First-principles data

Within r2SCAN meta-GGA, Ga on the Si site (Ga_Si) (9-fold site) in La5Si3O in Fmmm, orthorhombic (substituted fraction x = 1/12) is found to have a substitution energy of 0.36 eV.
BaMoFeP2 in I-4m2, tetragonal was studied in DFT (PBEsol), where its formation energy equals -0.74 eV per atom.